crystal	system	method	result
polar orthorhombic HfO2 (space group Pca2_1) with 6.25% of the cations replaced by Ba and 12.5% by Nb	0 GPa, Hf26Nb4Ba2O64 quasirandom supercell, single configuration	r2SCAN+rVV10	average Bader charge of Nb 2.87 e; average Bader charge of Hf 2.73 e; average Bader charge of Ba 1.53 e; average Bader charge of O -1.33 e
antipolar orthorhombic (Pbca) Hf0.5Zr0.5O2 with Sr on 6.25% of the cation sites and Nb on 12.5% of the cation sites	stress-free, one quasi-random Hf13Zr13Nb4Sr2O64 cell	r2SCAN+rVV10	average Bader charge of Nb 2.87 e; average Bader charge of Hf 2.73 e; average Bader charge of Zr 2.69 e; average Bader charge of Sr 1.59 e; average Bader charge of O -1.33 e